ωB97X-D3(BJ) gives the gas-phase ligand exchange Sn(N(CH3)2)4 + Zn(C2H5)2 → Sn(N(CH3)2)3(C2H5) + Zn(N(CH3)2)(C2H5) a r(Sn–N) of the reacting bond in the first reactant of 2.01 Å, a Mayer's bond order for the reacting tin-nitrogen bond in the first-listed reactant of 0.87, a Hirshfeld charge q_Sn in reactant 1 of 0.66 e, a second reactant's reacting Zn–C bond length of 1.96 Å, a Mayer bond order (MBO) of the reactive Zn–C bond in the second reactant of 0.97 and a q_Hirshfeld(Zn) in reactant 2 of 0.48 e.
B3LYP-D4/C-PCM predicts that the second transition state in the aqueous cleavage of the Sn-N bond of SnF3-NHSn(OH)3 (a cluster model of the oxidised surface of a nitride of Sn) by F⁻ (3 further explicit waters, etchant at 1 mol/L, a path on which the metal first binds the new group; at this point: Sn-O forms and Sn-N breaks) has a tin–nitrogen separation along the bond to the leaving group of 3.229 Å, an absolute value of the imaginary frequency of 86 cm^-1, a bond-forming Sn–O distance of 2.287 Å and a forming bond–leaving group bond angle of 136 deg.